Calculated properties

| formula | system | functional | remark | lg(D / cm² s⁻¹) at 100 °C, Fermi level at E_C, with trapping at charge 0 | lg(D / cm² s⁻¹) at 200 °C, Fermi level at E_C, with trapping at charge 0 | lg(D / cm² s⁻¹) at 300 °C, Fermi level at E_C, with trapping at charge 0 | lg(D / cm² s⁻¹) at 400 °C, Fermi level at E_C, with trapping at charge 0 |
|---|---|---|---|---|---|---|---|
| O vacancy in low-density a-InGaZnO4 (density 5.24 g/cm³) | 168-atom model no. 6 | HSE06 + transition-state theory with r²SCAN prefactors | a learned potential made the glass; not checked against measurements; corrected for the glass's own relaxation | -28.0 | -21.9 | -17.9 | -15.1 |